Computed values

Compound, Functional, Remark, Result
amorphous Ga8Te56S36, r2SCAN+rVV10, a learned potential made the glass, mass density ρ_m 4.727 g/cm³; modulus of elasticity in tension 19.9 GPa; mean coordination number 2.29; mean bond distance 2.533 Å; formation energy per atom -0.0306 eV/atom
"a-SiO2-Y2O3-Al2O3 (24.8 mol% Y2O3 and 13.1 mol% Al2O3, balance SiO2)", a learned potential, -, ρ_mass 3.500 g/cm³; atom density 74.25 atoms/nm³; cation coordination number (average) 4.985
amorphous B2O3/MgO-doped SiO2 (14.9 mol% B2O3 and 6.9 mol% MgO), r2SCAN+rVV10, a learned potential made the glass, mass density ρ_m 2.237 g/cm³; modulus of elasticity in tension 58.9 GPa; avg. CN of cations 3.79; mean bond distance 1.598 Å; formation energy per atom -2.85 eV/atom
a-Se36Ge27In20Te17, r2SCAN+rVV10, a learned potential made the glass, mass density ρ_m 5.368 g/cm³; modulus of elasticity in tension 31.0 GPa; mean coordination number 3.21; mean bond distance 2.667 Å; formation energy per atom -0.253 eV/atom
amorphous B2O3-doped SiO2 (13 mol% B2O3), r2SCAN+rVV10, a learned potential made the glass, mass density ρ_m 2.151 g/cm³; modulus of elasticity in tension 50.5 GPa; avg. CN of cations 3.76; mean bond distance 1.575 Å; formation energy per atom -2.87 eV/atom
a-Sb41S40Te19, r2SCAN+rVV10, a learned potential made the glass, mass density ρ_m 4.790 g/cm³; modulus of elasticity in tension 20.2 GPa; mean coordination number 2.54; mean bond distance 2.638 Å; formation energy per atom -0.136 eV/atom
Fe64B25Ta11 amorphous alloy, r2SCAN, a learned potential made the glass, mass density ρ_m 8.968 g/cm³; mean coordination number 12.2; mean bond distance 2.496 Å; formation energy per atom -0.0264 eV/atom
a-Si0.55Al0.45O1.29N0.32, r2SCAN+rVV10, a learned potential made the glass, mass density ρ_m 2.740 g/cm³; modulus of elasticity in tension 121 GPa; avg. CN of cations 4.18; mean bond distance 1.738 Å; formation energy per atom -2.61 eV/atom
a-Te49Se46P5, r2SCAN+rVV10, a learned potential made the glass, mass density ρ_m 5.055 g/cm³; modulus of elasticity in tension 16.5 GPa; mean coordination number 2.18; mean bond distance 2.589 Å; formation energy per atom 0.0906 eV/atom
"a-ZrO2-Bi2O3-TiO2 (28.6 mol% TiO2 and 14.3 mol% Bi2O3, balance ZrO2)", r2SCAN+rVV10, a learned potential made the glass, mass density ρ_m 6.158 g/cm³; modulus of elasticity in tension 109 GPa; avg. CN of cations 6.08; mean bond distance 2.133 Å; formation energy per atom -3.07 eV/atom
amorphous La2O3-doped SiO2 (22 mol% La2O3), a learned potential, -, ρ_mass 3.840 g/cm³; atom density 67.13 atoms/nm³; cation coordination number (average) 5.105
"a-HfO2-ZrO2-Y2O3 (20.9 mol% ZrO2 and 4.7 mol% Y2O3, balance HfO2)", r2SCAN+rVV10, a learned potential made the glass, mass density ρ_m 8.219 g/cm³; modulus of elasticity in tension 137 GPa; avg. CN of cations 6.44; mean bond distance 2.131 Å; formation energy per atom -3.72 eV/atom
amorphous Ti64Y21Si15, r2SCAN, a learned potential made the glass, mass density ρ_m 4.493 g/cm³; mean coordination number 11.8; mean bond distance 3.015 Å; formation energy per atom -0.114 eV/atom
amorphous Y35Si30B27Al8 oxide, r2SCAN+rVV10, a learned potential made the glass, mass density ρ_m 3.648 g/cm³; modulus of elasticity in tension 100 GPa; avg. CN of cations 4.83; mean bond distance 1.949 Å; formation energy per atom -3.22 eV/atom
"a-SrO-SiO2-Al2O3 (29.5 mol% SiO2 and 13.6 mol% Al2O3, balance SrO)", a learned potential, -, ρ_mass 3.657 g/cm³; atom density 65.79 atoms/nm³; cation coordination number (average) 5.402
amorphous As5Te62Se33, r2SCAN+rVV10, a learned potential made the glass, mass density ρ_m 5.261 g/cm³; modulus of elasticity in tension 15.9 GPa; mean coordination number 2.19; mean bond distance 2.665 Å; formation energy per atom 0.0977 eV/atom
a-In0.2Ge0.2Sb0.3S0.3, r2SCAN+rVV10, a learned potential made the glass, mass density ρ_m 5.242 g/cm³; modulus of elasticity in tension 39.6 GPa; mean coordination number 3.39; mean bond distance 2.678 Å; formation energy per atom -0.166 eV/atom
"a-Al2O3-La2O3-SiO2-ZrO2 (23.4 mol% Al2O3, 22.6 mol% La2O3 and 17.5 mol% ZrO2, balance SiO2)", r2SCAN+rVV10, a learned potential made the glass, mass density ρ_m 4.413 g/cm³; modulus of elasticity in tension 90.9 GPa; avg. CN of cations 5.33; mean bond distance 2.099 Å; formation energy per atom -3.41 eV/atom
amorphous As50Sb11Sn9Te30, r2SCAN+rVV10, a learned potential made the glass, mass density ρ_m 5.540 g/cm³; modulus of elasticity in tension 26.9 GPa; mean coordination number 2.87; mean bond distance 2.695 Å; formation energy per atom 0.0634 eV/atom
a-Se55Sb45, r2SCAN+rVV10, a learned potential made the glass, mass density ρ_m 5.269 g/cm³; modulus of elasticity in tension 19.0 GPa; mean coordination number 2.57; mean bond distance 2.669 Å; formation energy per atom -0.155 eV/atom
a-Ge0.2As0.3Sb0.2Te0.3, r2SCAN+rVV10, a learned potential made the glass, mass density ρ_m 5.423 g/cm³; modulus of elasticity in tension 26.3 GPa; mean coordination number 2.94; formation energy per atom 0.0779 eV/atom
a-SiO0.17N1.22, r2SCAN+rVV10, a learned potential made the glass, mass density ρ_m 2.970 g/cm³; modulus of elasticity in tension 229 GPa; avg. CN of cations 4.01; mean bond distance 1.731 Å; formation energy per atom -1.25 eV/atom
a-Ge50S34Se16, r2SCAN+rVV10, a learned potential made the glass, mass density ρ_m 4.065 g/cm³; modulus of elasticity in tension 34.5 GPa; mean coordination number 2.98; mean bond distance 2.405 Å; formation energy per atom -0.148 eV/atom
a-Hf0.55Sc0.25Al0.2O0.71N0.71, r2SCAN+rVV10, a learned potential made the glass, mass density ρ_m 7.317 g/cm³; modulus of elasticity in tension 149 GPa; avg. CN of cations 5.31; mean bond distance 2.084 Å; formation energy per atom -2.61 eV/atom
amorphous Ni50B38Nb12, r2SCAN, a learned potential made the glass, mass density ρ_m 7.724 g/cm³; mean coordination number 11.4; mean bond distance 2.368 Å; formation energy per atom -0.234 eV/atom
a-Si0.52La0.31B0.17O0.88N0.59, r2SCAN+rVV10, a learned potential made the glass, mass density ρ_m 4.089 g/cm³; modulus of elasticity in tension 98.1 GPa; avg. CN of cations 4.78; mean bond distance 2.059 Å; formation energy per atom -2.41 eV/atom
"a-Ta2O5-TiO2-Nb2O5 (35.2 mol% Ta2O5 and 5.6 mol% Nb2O5, balance TiO2)", r2SCAN+rVV10, a learned potential made the glass, mass density ρ_m 5.963 g/cm³; modulus of elasticity in tension 95.0 GPa; avg. CN of cations 5.58; mean bond distance 1.943 Å; formation energy per atom -3.10 eV/atom
amorphous Bi2O3-doped TiO2 (4.2 mol% Bi2O3), r2SCAN+rVV10, a learned potential made the glass, mass density ρ_m 4.483 g/cm³; modulus of elasticity in tension 116 GPa; avg. CN of cations 5.78; mean bond distance 1.984 Å; formation energy per atom -3.17 eV/atom
a-Si0.88Al0.07B0.05O0.55N0.93, r2SCAN+rVV10, a learned potential made the glass, mass density ρ_m 2.836 g/cm³; modulus of elasticity in tension 182 GPa; avg. CN of cations 3.96; mean bond distance 1.705 Å; formation energy per atom -1.67 eV/atom
"a-Ta2O5-GeO2 (43.9 mol% Ta2O5, balance GeO2)", r2SCAN+rVV10, a learned potential made the glass, mass density ρ_m 6.078 g/cm³; modulus of elasticity in tension 76.2 GPa; avg. CN of cations 5.06; mean bond distance 1.884 Å; formation energy per atom -2.56 eV/atom
amorphous W45B40Ti9Mo6, r2SCAN, a learned potential made the glass, mass density ρ_m 13.33 g/cm³; mean coordination number 11.4; mean bond distance 2.586 Å; formation energy per atom -0.0947 eV/atom
Co74B17C9 amorphous alloy, r2SCAN, a learned potential made the glass, mass density ρ_m 8.207 g/cm³; mean coordination number 11.8; mean bond distance 2.370 Å; formation energy per atom 0.125 eV/atom